We ran PBEsol on BaBiO₂I (#107) (+4.5% shear deformation between [100] and [001]) and found that its computed energy gap is 1.97 eV.

When SrFe₂S₄ (#87) (with the lattice vectors of BaFe₂S₄) is calculated with HSE03 (remark: without LO-TO splitting), the ω_max(Γ) is 399 1/cm.